First-principles data

Crystal, Symmetry, Case, Method, Surface formation energy [J/m2], experiment
Pr3NS3, Pnma, "(101) surface, terminated by half a layer of S, with half a layer of S and Pr beneath", r²SCAN, 0.62, -
Hg(OH)F, P212121, "(100) surface, ending in H over O, F and 2 Hg", r²SCAN, 0.49, -
Tl2TiO3, Pnma, "(101) surface, Tl-terminated, with Tl and O beneath", r²SCAN, 0.20, -
MgMoN2, P63/mmc, "(10-11) surface, ending in half a plane of Mg over Mo", r²SCAN, 2.97, -
CaMnSn, P4/nmm, "(101) surface, ending in Ca over Mn", r²SCAN, 0.94, -
hexagonal diamond Si, P63/mmc, "(0001) surface, ending in Si over Si", r²SCAN, 1.85, Si (Fd-3m): surface energy = 1.24 J/m²
OsSbS, P21/c, "(001) surface, ending in Sb over S", r²SCAN, 1.33, -
Nd2(C2O4)3·6H2O, P-1, "(001) surface, ending in H over CO", r²SCAN+rVV10, 0.98, -
WMoSe4, P-3m1, "(0001) surface, Se-terminated, with Mo, Se, Se and W beneath", r²SCAN+rVV10, 0.20, -
CeRu2Si2, I4/mmm, "(001) surface, terminated by half a layer of Ce, with Si beneath", r²SCAN, 1.50, -
NdPd2Si2, I4/mmm, "(001) surface, terminated by half a layer of Nd, with Si beneath", r²SCAN, 1.69, -
Mg4PdAu3, R-3m, "(01-18) surface, Mg4PdAu3-terminated, with Mg4PdAu3 beneath", r²SCAN, 1.00, -
Ba8Al10O5(BO3)12, P-1, "(010) surface, terminated by half a layer of Ba2O2, with half a layer of Ba2O2 and B beneath", r²SCAN, 1.07, -
Zr2SeS3, C2/m, "(100) surface, Se-terminated, with 3 S beneath", r²SCAN+rVV10, 0.14, -
La3SnN2, Pmmn, "(011) surface, ending in Sn over La2N", r²SCAN+rVV10, 1.02, -
Mg5CoO6, C2/m, "(131) surface, Mg5CoO6-terminated, with Mg5CoO6 beneath", r²SCAN+U, 1.07, -
In6WO12, R-3, "(10-11) surface, InO2-terminated, with In beneath", r²SCAN, 1.23, -
AgRuO3, R-3, "(10-14) surface, ending in Ag over RuO", r²SCAN, 0.82, -
magnesium ditantalate (MgTa2O6), P4_2/mnm, "(101) surface, O-terminated, with half a layer of Mg and O beneath", r²SCAN, 1.48, -
ScFe2Si2, Pbcm, "(011) surface, Sc-terminated, with Si beneath", r²SCAN, 1.89, -
strontium tetraborate (SrB4O7), Pmn2_1, "(010) surface, terminated by 2 O, with 2 B and SrO beneath", r²SCAN, 0.92, -
CoSn2O5, Cmcm, "(100) surface, ending in half a plane of CoSn2O5 over CoSn2O5", r²SCAN+U, 0.98, -
rhombohedral BaTiO3, R3m, "(11-20) surface, ending in half a plane of O over BaTiO", r²SCAN, 1.26, -
BiSiTe3, P-31m, "(11-26) surface, terminated by 1.5 Te (out of BiSiTe3), with Si0.5Te1.5 (out of BiSiTe3), BiSi0.5Te1.5 (out of BiSiTe3), BiSiTe1.5 (out of BiSiTe3) and BiSiTe3 beneath", r²SCAN+rVV10, 0.30, -